cubic Laves phase NaPt<sub>2</sub> / DFT-r2SCAN / density 12.98 g/cm³ / cohesive energy 4.58 eV/atom / states at Fermi level 0.35 per eV per atom
ScMoB4 (Cmcm) / DFT-r2SCAN / net magnetic moment 0.00 μB per atom
TlRh<sub>2</sub>SbO<sub>6</sub> (No. 12) / r2SCAN+rVV10 / formation energy -1.15 eV per atom
Ti(SeO<sub>3</sub>)<sub>2</sub> (No. 14) / DFT-r2SCAN / net magnetic moment 0.00 μB per atom